DFT results

Crystal & Symmetry & Case & Method & Cell volume per atom [A^3/atom] \\
\hline
Zn3MoO6 & P31m & - & DFT-r2SCAN & 12.7 \\
GaMn₃NbZr & P3̄m1, trigonal & - & DFT-r2SCAN & 15.7 \\
Ga₂N₄SiZn & I4̄2m, tetragonal & - & DFT-r2SCAN & 10.8 \\
Co₃Ge & Pm3̄m, cubic & - & DFT-r2SCAN & 11.5 \\
Hf2TeSe & P-6m2 & - & DFT-r2SCAN & 21.3 \\
LiLu2TaO6 & Pmn21 & - & DFT-r2SCAN & 12.8 \\
GeMoS₄Ti & P321, trigonal & - & r2SCAN+rVV10 & 19.6 \\
Be₂MgTe₅Zn₂ & R3m, rhombohedral & - & r2SCAN+rVV10 & 26.8 \\
Si₃Ta₄ & Fmmm, orthorhombic & - & DFT-r2SCAN & 15.7 \\
Al₂Ni₂ScSi & Pmmn, orthorhombic & - & DFT-r2SCAN & 14.2 \\
In₂S₄Te & I4/m, tetragonal & - & r2SCAN+rVV10 & 25.6 \\
Ga₂GeSi₂Te₃ & R3m, rhombohedral & - & rev-vdW-DF2 & 28.0 \\
Au₃P₂Y & Cm, monoclinic & - & r2SCAN+rVV10 & 21.7 \\
Nb₂Ni₃P₄ & P2/m, monoclinic & - & r2SCAN+rVV10 & 14.3 \\
ZnSnP2 & P-4m2 & - & DFT-r2SCAN & 22.6 \\
CaH₆Pt & F4̄3m, cubic & - & DFT-r2SCAN & 11.2 \\
CuInZrTe4 & Pm & - & r2SCAN+rVV10 & 31.4 \\
Mn₅NbRu₄ & Amm2, orthorhombic & no spin & DFT-r2SCAN & 12.6 \\
BaC₂W & P1, triclinic & - & r2SCAN+rVV10 & 18.8 \\
Ag₃Ga₂P₃ & C2/m, monoclinic & - & r2SCAN+rVV10 & 19.2 \\
Sc(AsF6)F2 & P-1 & - & HSE06+D3 & 16.0 \\
Cr₃LaSn & P2₁/m, monoclinic & - & DFT-r2SCAN & 20.9 \\
BeSi₃Th₂ & Fmmm, orthorhombic & - & DFT-r2SCAN & 19.7 \\
Ca₃MoO₆Sc & R3̄c, rhombohedral & - & DFT-r2SCAN & 12.6 \\